Calculations on the second intermediate in the aqueous cleavage of the Si-N bond of Si(OSi(OH)3)(OH)2-NHSiH3 (a cluster model of nitride with silica on it) by OH⁻ (3 further explicit waters, etchant at 1 mol/L, associative path; at this point: adduct) with B3LYP-D4/C-PCM yield a Si-N distance (bond to the leaving group) of 2.112 Å.
Calculations on dissociation of adsorbed SiClI$_2$ into SiI$_2$* and Cl* on Si-terminated t-MoSi$_2$(112) (tetragonal) with harmonic transition-state theory on rev-vdW-DF2 (remark: this method missed its lab check on barriers; a pose with a barely broken bond is lower; the saddle is mainly another motion than the bond's breaking) yield a log10 of the backward rate constant in s⁻¹ (300 °C, per site at unit coverages) of 6.8.
With DFT (r2SCAN), we obtain for an O atom (bonded to 3 In; 3.33 Å from the defect) at interstitial H (charge -1; as H on metal; nearest metals In at 1.8 Å, In at 2.0 Å, In at 2.8 Å, In at 3.2 Å and In at 3.3 Å) in amorphous form of In$_2$O$_3$ (remark: such values missed their lab check; a learned potential made the glass; usually not the lowest form at this charge) a quadrupole coupling C_Q of ¹⁷O of 5.01 MHz and a field-gradient asymmetry η of 0.11.
Calculations on a substitutional platinum impurity at the gallium site in ZnInGaO$_4$ in R3m with DD-RSH-CAM (remark: not converged with the cell's size; spin-orbit coupling matters here, and is left out; less sure for a partly filled d or f shell; the host's gap may be too wide) yield a transition level above valence band (+2/+1) of 0.83 eV and a transition level below conduction band (+2/+1) of 3.64 eV.
Calculations on the gas-phase protolysis CuCl + HCOOH → Cu(HCOO) + HCl with collision-limit rate theory on CCSD(T)//ωB97X-D3(BJ) (remark: the same calculation in ωB97M-V missed its lab check on rates; no saddle was found, and the real rate may be far lower; the pair may be trapped as a complex) yield a log10 of an upper bound on the rate constant in cm³ molecule⁻¹ s⁻¹ (100 °C, high-pressure limit) of -14.9, a log10 of an upper bound on the rate constant in cm³ molecule⁻¹ s⁻¹ (200 °C, high-pressure limit) of -13.8, a log10 of an upper bound on the rate constant in cm³ molecule⁻¹ s⁻¹ (300 °C, high-pressure limit) of -13.1 and a log10 of an upper bound on the rate constant in cm³ molecule⁻¹ s⁻¹ (400 °C, high-pressure limit) of -12.5.
Calculations on an O atom (bonded to 1 Ga and 2 Zn; 2.64 Å from the defect) at an O vacancy (charge 0; the missing O was bonded to 2 Ga and 1 Zn; nearest metals Ga at 1.4 Å, Zn at 1.8 Å, Ga at 2.1 Å, Ga at 3.3 Å and Zn at 3.3 Å) in a-Ga-Zn-O (cation ratio Ga:Zn = 1:1) with HSE06 on r²SCAN geometries (remark: such values missed their lab check; a learned potential made the glass) yield a quadrupole coupling C_Q of ¹⁷O of 4.76 MHz.
Calculations on rock-salt MgO with 4 Ba for Mg in 16 formula units (one quasi-random cell, stress-free, space group P1, pseudocubic axes a ≤ b ≤ c) with DFT (LDA) (remark: the same calculation in r2SCAN+rVV10 missed its lab check; the rock-salt cell is probably only metastable; the rock-salt cell is partly reconstructed) yield a soft-mode frequency along a of 66 cm-1, a soft-mode frequency along b of 131 cm-1, a soft-mode frequency along c of 46 cm-1, a soft-mode share of the ionic permittivity along a of 0.24, a soft-mode share of the ionic permittivity along b of 0.11 and a soft-mode share of the ionic permittivity along c of 0.20.
Calculations on a substitutional nickel impurity at the silicon site in 3C-SiC in F$\bar{4}$3m with hybrid DFT (HSE06) (remark: less sure for a partly filled d or f shell; this method missed its lab check) yield a transition level above valence band (+1/0) of 0.50 eV, a transition level below conduction band (+1/0) of 1.73 eV, a transition level above valence band (0/-1) of 0.94 eV and a transition level below conduction band (0/-1) of 1.29 eV.
Calculations on the reaction O-H* + Mo(NtBu)2(NMe2)2 → O-Mo(NtBu)2(NMe2)* + HNMe2 (Mo(NtBu)2(NMe2)2 = bis(tert-butylimido)bis(dimethylamido)molybdenum) at a full inhibitor layer of (dimethylamino)trimethylsilane (bound by SiMe3(NMe2) + H* → SiC3H9* + C2H7N; 2.8 per nm²), less one molecule per cell, on amorphous SiO$_2$ film surface with an areal OH density of 4.1/nm² (slab cell with a surface area of 1.45 nm²) with r²SCAN+rVV10 (remark: one patch of a glass that a learned potential made; the slab has a lower form) yield a Bader charge of the reacting O atom at the transition state of -1.57 e, a Bader charge of the reacting H atom at the transition state of 0.50 e, a Bader charge of the reacting Mo atom at the transition state of 2.25 e and a Bader charge of the reacting N atom at the transition state of -1.19 e.
Calculations on CaSi in Cmcm (0.2 at.% Si-rich) with RPBE + transition-state theory with r²SCAN vibrations (remark: the same calculation in r2SCAN missed its lab check on diffusion in compounds; a lower path may exist) yield a Arrhenius activation energy at 300 °C of the net-transport (not tracer) diffusivity of Si (along c) of 0.81 eV, a log10 of the net-transport (not tracer) diffusivity of Si in cm²/s at 100 °C (along c) of -17.5, a log10 of the net-transport (not tracer) diffusivity of Si in cm²/s at 300 °C (along c) of -13.7 and a log10 of the net-transport (not tracer) diffusivity of Si in cm²/s at 400 °C (along c) of -12.6.
Calculations on vacancies created by randomly removing Al atoms in Al$_3$Zr in I4/mmm (Strukturbericht D023, 12.0 defects/100 lattice sites = 16% of Al sites) with r²SCAN on PBEsol geometries (remark: a cell changed shape, which a film might not allow; not fully relaxed) yield a rough share of the projected density of states at the Fermi level (on Zr) of 78 % and a rough share of the projected density of states at the Fermi level (on Al) of 22 %.
Calculations on Ru in P6$_3$/mmc (compressive loading in the [10$\bar{1}$0] direction, uniaxial stress state) with DFT (r2SCAN) yield a stiffness of the softest long-wavelength acoustic wave (at 8% compressive strain) of 146.7 GPa and a stiffness of the softest long-wavelength acoustic wave (at 10% compressive strain) of 97.2 GPa.
Calculations on interstitial boron in α-Ta (at the lowest point of the migration energy curve) with DFT (r2SCAN) (remark: the same calculation in PBEsol missed its lab check) yield a relaxation volume of 10.1 Å³.
Calculations on a Hf atom (in C3H9HfNO; bonded to N and O, and to 3 O of the surface) of the adsorbed product of the step (O)2Hf(NEtMe)2* + H2O → (O)2Hf(NEtMe)(OH)* + HNEtMe (earlier: Hf(NEtMe)4 binds at O-H and loses NEtMe as HNEtMe, then the grafted group loses NEtMe as HNEtMe to another O-H) on hydroxylated monoclinic HfO2(-111), with 2.3 terminal OH and 2.3 bridging OH per nm² (coverage 0.76 per nm²) with PBEsol ΔSCF on r²SCAN+rVV10 geometries (remark: its lab check passed, but had no case like this; its calibration, in a metal, may not carry over; the product may have lower forms; less sure for a transition metal in a compound) yield a core-level Hf 4f7/2 binding energy (from the vacuum level of the adsorbate-free surface, calibrated to one measured line) of 20.49 eV.
With HSE06 on r²SCAN+rVV10 geometries, we obtain for wurtzite ZnO ((0001) film at +3% biaxial strain, uniform polarization reversal through the layered hexagonal structure) (remark: not checked against measurements) a switching barrier of 149.5 meV per formula unit.
Calculations on layered hexagonal phase of GaN with a lanthanum cation fraction of 16.7%, constrained to stay flat (in-plane cell vectors of the wurtzite phase's (0001) plane scaled by +2% biaxial strain, one special quasi-random Ga$_{40}$La$_8$N$_{48}$ cell) with r²SCAN+rVV10 (remark: not checked against measurements) yield an energy relative to the wurtzite film of 392.8 meV per formula unit.